DFT results

α-cristobalite SiO2(101) with 4.9 single silanols per nm², band of the O-H stretch of weakly hydrogen-bonded OH bonded to Si (the lower in wavenumber of 2 such; 2 modes per cell) at the reacting site before the step O-H* + SiPh(OMe)3 → O-SiPh(OMe)2* + MeOH, 1.6 nm² cell
functional: rev-vdW-DF2
bond length averaged over the stretching bonds: 0.981 Å

monoclinic HfO2 (No. 14), complex of a substitutional W impurity at the Hf site and a vacancy on the O sublattice (W_Hf–V_O), charge +2, spin 1, on the O site with 3 Hf at a mean 2.08 Å, about C1 symmetry, nucleus: O with 1 W at 2.02 Å and 3 Hf at 2.19 to 2.32 Å, 2.02 Å from the atom with the most spin
functional: r²SCAN on HSE06 geometries
¹⁷O CQ: -2.61 MHz
Voronoi spin population of the atom: 0.071 electrons